Calculated properties

Task: estimate the PET-OMat-S (machine-learned potential) result for ScTiCu4 in P4/mmm.
Answer: formation energy -0.18 eV per atom

Q: What does BEEF-vdW give for Hf₂TiWCrN₅ in Imm2 (remark: doubtful: it includes the strain energy of another functional's geometry)?
A: The formation energy is -1.02 eV per atom.

Task: estimate the revTPSS result for BaGe₃Te₄ in Pm (remark: doubtful: it includes the strain energy of another functional's geometry).
Answer: formation energy -0.49 eV per atom

Task: estimate the DFT-r2SCAN result for HfSeTe in I2₁2₁2₁.
Answer: formation energy -0.92 eV per atom

Task: estimate the DFT (LDA) result for Ga₄CuNi₂Pt in P4mm (remark: doubtful: it includes the strain energy of another functional's geometry).
Answer: formation energy -0.34 eV per atom

Q: What does optB88-vdW give for Ga₂Ni₂ScSr in P3̄m1?
A: The formation energy is -0.57 eV per atom.

Q: What does AM05 give for Co2Si in Fm-3m (remark: doubtful: it includes the strain energy of another functional's geometry)?
A: The formation energy is -0.20 eV per atom.
In experiments on Co2Si (Pnma), the formation enthalpy is -115 kJ/mol (298 K).

Q: What does PET-OMat-S (machine-learned potential) give for In₂Lu₆N in Fm3̄m?
A: The formation energy is -0.65 eV per atom.

Q: What does SG4 give for Cu₄AgPt₃ in Pmm2?
A: The formation energy is -0.06 eV per atom.

Task: estimate the DFT-HSE06 result for MgZnHg4Se6 in Cm.
Answer: formation energy -0.58 eV per atom

Q: What does DFT-PBEsol give for SnCdS₂ in Pmmm?
A: The formation energy is -0.48 eV per atom.

Task: estimate the DFT-r2SCAN result for CoNi2In in I-4m2.
Answer: formation energy 0.09 eV per atom